Calculated properties

| Crystal | Symmetry | System | Theory | Theoretical band-gap energy [eV] | expt. |
|---|---|---|---|---|---|
| ZrSn3Si4S2O14 | Pm, monoclinic | - | DFT-r2SCAN | 1.90 | - |
| InGaAs2(11-20) slab | P3m1, trigonal | t_film = 4.2 Å | HSE03 | 2.24 | bulk Ga0.5In0.5As (alloy, F-43m): band gap 0.81 eV |
| matlockite-type BiOI | - | - | HSE06@PBE | 2.32 | band gap 1.89 eV (matlockite (PbFCl type), single crystal, indirect) |
| Al2SeS | R3m | - | HSE06@PBE | 2.01 | - |